amorphous HfO₂ substrate (OH density 6.7/nm²) after the Mo(NtBu)2(NMe2)2 precursor chemisorbs on O-H* and loses one amido ligand as dimethylamine to leave O-Mo(NtBu)2(NMe2)*, reaction Mo(NtBu)2(NMe2)* + H2 → MoH(NtBu)(NHtBu)(NMe2)*, lateral cell area: 2.39 nm²
functional: optB88-vdW//r2SCAN+rVV10
remark: not checked against measurements; one patch of a glass that a learned potential made; other bonds change too; the reference surface relaxed to a lower form
ΔE‡ (from the adsorbed state): 1.42 eV
E_TS relative to the separated reactants: 1.32 eV
energy change of reaction from isolated reactants to adsorbed products: 0.07 eV